[PBEsol+DMFT] Fe₂CuAl₃ (P4/mmm): largest long-lived d-shell local moment in the paramagnetic state = 0.347 μ_B, max. instantaneous d moment = 1.645 μ_B, m*/m_band = 1.466
[PBEsol+DMFT] BaFeRhP2 (I-4m2), -0.5% uniaxial strain along [001]: largest long-lived d-shell local moment in the paramagnetic state = 0.197 μ_B, max. instantaneous d moment = 1.754 μ_B, m*/m_band = 1.218
[PBEsol+DMFT] Mn₂AlB₂ MAB phase, (001) plane strained biaxially by +3%, remaining dimensions unchanged: largest long-lived d-shell local moment in the paramagnetic state = 0.568 μ_B, max. instantaneous d moment = 1.932 μ_B, m*/m_band = 1.740
[PBEsol+DMFT] Fe₅Ni (P4/mmm), uniaxial ε_[001] = +3%, ε_⊥ = 0 (remark: not the ground state): largest long-lived d-shell local moment in the paramagnetic state = 2.056 μ_B, max. instantaneous d moment = 2.513 μ_B
[PBEsol+DMFT] Co₃Ge (Pm3̄m): largest long-lived d-shell local moment in the paramagnetic state = 0.697 μ_B, max. instantaneous d moment = 1.554 μ_B, m*/m_band = 2.232
[PBEsol+DMFT] W₅MoN₆ (P6̄m2): largest long-lived d-shell local moment in the paramagnetic state = 0.110 μ_B, max. instantaneous d moment = 1.715 μ_B, m*/m_band = 1.032
[PBEsol+DMFT] Na₂Ni₃ (C2/m): largest long-lived d-shell local moment in the paramagnetic state = 0.498 μ_B, max. instantaneous d moment = 1.007 μ_B, m*/m_band = 3.112
[PBEsol+DMFT] Sr₂Cr₃As₂O₂ (I4̄m2), under 8 GPa: largest long-lived d-shell local moment in the paramagnetic state = 3.435 μ_B, max. instantaneous d moment = 3.666 μ_B
[PBEsol+DMFT] FeCoNiPt (Pmmm): largest long-lived d-shell local moment in the paramagnetic state = 2.514 μ_B, max. instantaneous d moment = 2.758 μ_B
[PBEsol+DMFT] ScTi₅ (P6̄2m), in the unit cell of ScHf₅: largest long-lived d-shell local moment in the paramagnetic state = 0.310 μ_B, max. instantaneous d moment = 1.740 μ_B, m*/m_band = 1.302
[PBEsol+DMFT] MnGa (P2₁3), in the unit cell of MnSi: largest long-lived d-shell local moment in the paramagnetic state = 1.716 μ_B, max. instantaneous d moment = 2.510 μ_B, m*/m_band = 3.908
[PBEsol+DMFT] NbPt₂ (Immm): largest long-lived d-shell local moment in the paramagnetic state = 0.062 μ_B, max. instantaneous d moment = 1.721 μ_B, m*/m_band = 1.059